When gaseous SeF5 (name: selenium pentafluoride) is calculated with ωB97M-V//ωB97X-D3(BJ), the EA_ad is 5.20 eV. When gaseous AlH2(OtBu) (name: (tert-butoxo)dihydridoaluminium) is calculated with CCSD(T)//ωB97X-D3(BJ) (remark: not checked against measurements; the ion is at best metastable), the EA_ad is 0.11 eV and the E(neutral) − E(anion) at the anion's equilibrium geometry is 0.90 eV. We ran ωB97M-V//ωB97X-D3(BJ) on gaseous TeMe(NHMe) (name: methyl(methylamido)tellurium) (remark: not checked against measurements; the ion is at best metastable) and found that its EA_ad is -0.02 eV. We ran B2GP-PLYP-D3(BJ)//ωB97X-D3(BJ) on gaseous NiS (name: nickel monosulfide) (remark: not checked against measurements; a ground state's spin is unsure; spin-contaminated; an electronic state is unsure) and found that its EA_ad is 1.00 eV. When gaseous WOI (name: iodooxotungsten) is calculated with ωB97M-V//ωB97X-D3(BJ) (remark: not checked against measurements; a ground state's spin is unsure), the EA_ad is 2.01 eV. When gaseous Hf(OEt)4 (name: tetraethoxohafnium) is calculated with r²SCAN-D4//ωB97X-D3(BJ) (remark: not checked against measurements; the ion is at best metastable), the EA_ad is -0.59 eV and the E(neutral) − E(anion) at the anion's equilibrium geometry is 1.25 eV. We ran ωB97M-V//ωB97X-D3(BJ) on gaseous InF2(NHMe2) (name: (dimethylamine)difluoroindium) (remark: not checked against measurements) and found that its EA_ad is 2.42 eV. We ran CCSD(T)//ωB97X-D3(BJ) on gaseous GaMe3(PH3) (name: trimethyl(phosphine)gallium) (remark: not checked against measurements; the ion is at best metastable; a dipole-bound anion wouldn't show in this basis) and found that its EA_ad is -0.24 eV. We ran CCSD(T)//ωB97X-D3(BJ) on gaseous SiH3I (name: iodosilane) (remark: not checked against measurements) and found that its EA_ad is 0.31 eV and its E(neutral) − E(anion) at the anion's equilibrium geometry is 1.89 eV. When gaseous SiMe2(CF3) (name: dimethyl(trifluoromethyl)silicon) is calculated with B2GP-PLYP-D3(BJ)//ωB97X-D3(BJ), the EA_ad is 1.65 eV. When gaseous W(O)Et2 (name: diethyloxotungsten) is calculated with ωB97M-V//ωB97X-D3(BJ) (remark: not checked against measurements; a ground state's spin is unsure), the adiabatic electron affinity (rearranged anion) is 2.33 eV. We ran ωB97M-V//ωB97X-D3(BJ) on gaseous Ni(CO)3(NH3) (name: amminetricarbonylnickel) (remark: not checked against measurements) and found that its adiabatic EA with the anion optimized to a complex of weakly interacting fragments is 0.56 eV and its vertical detachment energy of the anion (weakly bound fragments) is 1.22 eV. When gaseous Hf(MeCp)(NMe2)2 (name: bis(dimethylamido)(methylcyclopentadienyl)hafnium) is calculated with r²SCAN-D4//ωB97X-D3(BJ) (remark: not checked against measurements; more diffuse functions might bind the anion more), the EA_ad is 0.06 eV and the E(neutral) − E(anion) at the anion's equilibrium geometry is 0.11 eV. We ran ωB97M-V//ωB97X-D3(BJ) on gaseous Zr(OMe)2(SMe) (name: (methanethiolato)dimethoxozirconium) (remark: not checked against measurements) and found that its EA_ad is 0.40 eV. When gaseous AlMe2F (name: fluorodimethylaluminium) is calculated with CCSD(T)//ωB97X-D3(BJ) (remark: not checked against measurements; the ion is at best metastable), the EA_ad is 0.10 eV and the E(neutral) − E(anion) at the anion's equilibrium geometry is 0.90 eV. We ran ωB97M-V//ωB97X-D3(BJ) on gaseous SO2H2 (name: dihydridodioxosulfur) (remark: the ion is at best metastable; a dipole-bound anion wouldn't show in this basis) and found that its EA_ad is -0.08 eV. When gaseous C6H4NO2 (SMILES O=[N+]([O-])c1[c]cccc1) is calculated with ωB97M-V//ωB97X-D3(BJ) (remark: not checked against measurements), the EA_ad is 2.13 eV. When gaseous S2 (name: disulfur) is calculated with PBE0-D3(BJ)//ωB97X-D3(BJ) (remark: this method's mean absolute error is over its lab check's limit), the EA_ad is 1.59 eV. When gaseous Ga(vinyl) (name: vinylgallium) is calculated with ωB97M-V//ωB97X-D3(BJ) (remark: not checked against measurements; more diffuse functions might bind the anion more; the ion is at best metastable), the EA_ad is -0.01 eV and the E(neutral) − E(anion) at the anion's equilibrium geometry is 0.01 eV. When gaseous CNMe (name: methyl isocyanide) is calculated with CCSD(T)//ωB97X-D3(BJ) (remark: not checked against measurements; the ion is at best metastable; a dipole-bound anion wouldn't show in this basis), the adiabatic EA with the anion optimized to a complex of weakly interacting fragments is -0.16 eV. When gaseous Ta(tBu)F3 (name: (tert-butyl)trifluorotantalum) is calculated with ωB97M-V//ωB97X-D3(BJ) (remark: not checked against measurements), the EA_ad is 1.16 eV. When gaseous SnH3(tBu) (name: (tert-butyl)trihydridotin) is calculated with r²SCAN-D4//ωB97X-D3(BJ) (remark: not checked against measurements; the ion is at best metastable), the EA_ad is -0.18 eV and the E(neutral) − E(anion) at the anion's equilibrium geometry is 0.96 eV. When gaseous CF3CHCF is calculated with ωB97M-V//ωB97X-D3(BJ) (remark: not checked against measurements), the EA_ad is 2.47 eV. When gaseous i-C3F7 (name: heptafluoroisopropyl radical) is calculated with PBE0-D3(BJ)//ωB97X-D3(BJ) (remark: this method's mean absolute error is over its lab check's limit), the EA_ad is 2.34 eV. When gaseous OsH3 (name: osmium trihydride) is calculated with ωB97M-V//ωB97X-D3(BJ) (remark: not checked against measurements; a ground state's spin is unsure), the EA_ad is 1.19 eV and the E(neutral) − E(anion) at the anion's equilibrium geometry is 1.96 eV. We ran B2GP-PLYP-D3(BJ)//ωB97X-D3(BJ) on gaseous Ir(N2) (name: (dinitrogen)iridium) (remark: not checked against measurements; includes a large, rough spin-orbit shift; a ground state's spin is unsure) and found that its EA_ad is 1.46 eV and its E(neutral) − E(anion) at the anion's equilibrium geometry is 1.42 eV. We ran ωB97M-V//ωB97X-D3(BJ) on gaseous CF2CBr (remark: not checked against measurements) and found that its EA_ad is 2.60 eV. When gaseous Si(nBu)F2 (name: butyldifluorosilicon) is calculated with r²SCAN-D4//ωB97X-D3(BJ) (remark: this method's mean absolute error is over its lab check's limit), the EA_ad is 1.42 eV. We ran B2GP-PLYP-D3(BJ)//ωB97X-D3(BJ) on gaseous W(CO)5(PH3) (name: pentacarbonyl(phosphine)tungsten) (remark: not checked against measurements; the ion is at best metastable) and found that its EA_ad is 0.54 eV and its E(neutral) − E(anion) at the anion's equilibrium geometry is 0.58 eV. We ran r²SCAN-D4//ωB97X-D3(BJ) on gaseous AlH(NMe3) (name: hydrido(trimethylamine)aluminium) (remark: not checked against measurements; more diffuse functions might bind the anion more; the ion is at best metastable; a dipole-bound anion wouldn't show in this basis) and found that its adiabatic EA with the anion optimized to a complex of weakly interacting fragments is -0.21 eV. When gaseous SiMeF (name: fluoro(methyl)silicon) is calculated with B2GP-PLYP-D3(BJ)//ωB97X-D3(BJ), the EA_ad is 0.35 eV. We ran ωB97M-V//ωB97X-D3(BJ) on gaseous (CH3)2SiOSi(CH3)2OSi(CH3)3 (remark: not checked against measurements) and found that its adiabatic electron affinity (rearranged anion) is 1.13 eV.